DFT results

With DFT-r2SCAN, we obtain for an In atom (bonded to 6 O; 3.58 Å from the defect) at interstitial H (charge -1; as H on metal; nearest metals In at 1.9 Å, In at 2.0 Å, In at 2.8 Å, In at 2.8 Å and In at 3.3 Å) in amorphous In$_{2}$O$_{3}$ (a-In$_{2}$O$_{3}$) (remark: not checked against measurements; a learned potential made the glass; usually not the lowest form at this charge; without the cell's charged background, about 0.2 eV higher per unit of positive charge; with the core hole its sign may differ) an In 1s XPS binding energy shift (initial-state approximation) referenced to the mean of all In sites in the defect-free film of -0.18 eV and an initial-state In 1s core-level binding energy shift relative to the same atom in the defect-free structure of 0.00 eV.

Calculations on an In atom (neighbours O at 2.04, 2.11, 2.18 and 2.28 Å; H at 1.84 Å; nearest metal Zn at 3.28 Å; 1.84 Å from the defect) at an O vacancy holding one H (charge +1; as H on metal; the missing O was bonded to 2 In, 1 Ga and 1 Zn; nearest metals In at 2.0 Å, In at 2.2 Å, Zn at 2.5 Å, Ga at 2.8 Å and Zn at 3.6 Å) in amorphous phase of In-Ga-Zn-O with 5:1:3 cation stoichiometry with DFT-r2SCAN (remark: not checked against measurements; a learned potential made the glass; the structure isn't a minimum in HSE06; without the cell's charged background, about 0.2 eV higher per unit of positive charge; with the core hole its sign may differ) yield an In 1s XPS binding energy shift (initial-state approximation) referenced to the mean of all In sites in the defect-free film of 0.25 eV and an initial-state In 1s core-level binding energy shift relative to the same atom in the defect-free structure of 0.38 eV.

With DFT-r2SCAN, we obtain for an In atom (with a share of the trapped electrons; neighbours O at 2.13, 2.23 and 2.39 Å; nearest metal In at 2.99 Å; 3.69 Å from the defect) at interstitial H (charge -1; as a hydroxyl; nearest metals Zn at 2.1 Å, In at 2.5 Å, In at 2.5 Å, In at 2.6 Å and In at 3.2 Å) in In-Zn-O in the amorphous phase (In:Zn at. ratio 5:1) (remark: not checked against measurements; a learned potential made the glass; it may ionize in a larger cell; metals trap two of the electrons, and in HSE06 such forms are almost never as stable as charge +1; without the cell's charged background, about 0.2 eV higher per unit of positive charge; with the core hole its sign may differ) an In 1s XPS binding energy shift (initial-state approximation) referenced to the mean of all In sites in the defect-free film of 0.75 eV and an initial-state In 1s core-level binding energy shift relative to the same atom in the defect-free structure of 0.03 eV.

Calculations on an In atom (bonded to 5 O; to 4 O without the defect; 3.80 Å from the defect) at an O vacancy holding two H (charge +2; as one H on metal and a hydroxyl; the missing O was bonded to 3 In; nearest metals In at 1.9 Å, In at 2.1 Å, In at 2.3 Å, In at 3.1 Å and Ga at 3.3 Å) in amorphous phase of In-Ga-Zn-O with 2:1:1 cation stoichiometry with DFT-r2SCAN (remark: not checked against measurements; a learned potential made the glass; without the cell's charged background, about 0.2 eV higher per unit of positive charge; with the core hole its sign may differ) yield an In 1s XPS binding energy shift (initial-state approximation) referenced to the mean of all In sites in the defect-free film of 0.42 eV and an initial-state In 1s core-level binding energy shift relative to the same atom in the defect-free structure of 0.24 eV.

Calculations on an In atom (bonded to 7 O; to 6 O without the defect; 3.21 Å from the defect) at interstitial H (charge -1; as a hydroxyl; nearest metals In at 2.4 Å, In at 2.5 Å, In at 2.5 Å, In at 2.6 Å and In at 3.1 Å) in amorphous phase of In-Ga-Zn-O with 10:1:1 cation stoichiometry with DFT-r2SCAN (remark: not checked against measurements; a learned potential made the glass; it may ionize in a larger cell; metals trap two of the electrons, and in HSE06 such forms are almost never as stable as charge +1; includes a lasting rearrangement of the glass; without the cell's charged background, about 0.2 eV higher per unit of positive charge; with the core hole its sign may differ) yield an In 1s XPS binding energy shift (initial-state approximation) referenced to the mean of all In sites in the defect-free film of 0.54 eV and an initial-state In 1s core-level binding energy shift relative to the same atom in the defect-free structure of 0.07 eV.

Calculations on an In atom (bonded to 6 O; 3.04 Å from the defect) at interstitial H (charge -1; as H on metal; nearest metals Zn at 1.6 Å, Ga at 2.2 Å, Zn at 2.7 Å, Ga at 2.9 Å and In at 3.0 Å) in amorphous phase of In-Ga-Zn-O with 1:3:2 cation stoichiometry with DFT-r2SCAN (remark: not checked against measurements; a learned potential made the glass; usually not the lowest form at this charge; without the cell's charged background, about 0.2 eV higher per unit of positive charge; with the core hole its sign may differ) yield an In 1s XPS binding energy shift (initial-state approximation) referenced to the mean of all In sites in the defect-free film of -0.02 eV and an initial-state In 1s core-level binding energy shift relative to the same atom in the defect-free structure of -0.07 eV.

With DFT-r2SCAN, we obtain for an In atom (neighbours O at 2.07, 2.09, 2.11, 2.18 and 2.21 Å; nearest metal In at 3.17 Å; 2.94 Å from the defect) at interstitial H (charge +1; as a hydroxyl; nearest metals Zn at 2.2 Å, Ga at 2.5 Å, In at 2.6 Å, In at 2.9 Å and In at 2.9 Å) in amorphous phase of In-Ga-Zn-O with 3:1:2 cation stoichiometry (remark: not checked against measurements; a learned potential made the glass; without the cell's charged background, about 0.2 eV higher per unit of positive charge; with the core hole its sign may differ) an In 1s XPS binding energy shift (initial-state approximation) referenced to the mean of all In sites in the defect-free film of 0.00 eV and an initial-state In 1s core-level binding energy shift relative to the same atom in the defect-free structure of 0.35 eV.

Calculations on an In atom (bonded to 5 O; to 6 O without the defect; 2.90 Å from the defect) at interstitial H (charge +1; as a hydroxyl; nearest metals Zn at 2.4 Å, In at 2.7 Å, In at 2.9 Å, Zn at 2.9 Å and In at 2.9 Å) in amorphous InGaZnO$_{4}$ (a-InGaZnO$_{4}$) with DFT-r2SCAN (remark: not checked against measurements; a learned potential made the glass; includes a lasting rearrangement of the glass; without the cell's charged background, about 0.2 eV higher per unit of positive charge; with the core hole its sign may differ) yield an In 1s XPS binding energy shift (initial-state approximation) referenced to the mean of all In sites in the defect-free film of 0.38 eV and an initial-state In 1s core-level binding energy shift relative to the same atom in the defect-free structure of 0.24 eV.